PbTe(110) on an InSb(110) substrate, fit 2 was studied in r2SCAN+rVV10, where its work of interfacial separation equals 0.796 J m⁻², its shortest distance across the interface equals 2.91 Å and its interface dipole potential equals -0.219 eV.
Within r2SCAN+rVV10, hexagonal PrGaSi (space group P-6m2) (partner: Cu(111)) is found to have a work of adhesion to Cu(111) (r2SCAN+rVV10) of 2.47 J m⁻².